First-principles data

formula, space group, method, remark, top zone-centre optical mode [cm^-1]
CaAg₂, Imma, r²SCAN, without LO-TO splitting, 188